DFT results

Compound  Symmetry  System  Method  Calculated band gap [eV]
Hf2SnS6  C2/m  ultrathin sheet, 2 ML  rSCAN  1.35
L10 NiFe  P4/mmm  (110) surface, 14.0 Å film  r2SCAN meta-GGA  0.00
ZrSn2  Fddd  -  DFT (PBE)  0.00
InPbTe2  -  (110) film, about 13 Å thick ({100} on the underlying cubic axes), with Ge for the outermost Pb  DFT (PBEsol)  0.00